Calculated properties

## Li4WO5 in I4, (110) surface
r²SCAN results
ionization potential: 5.87 eV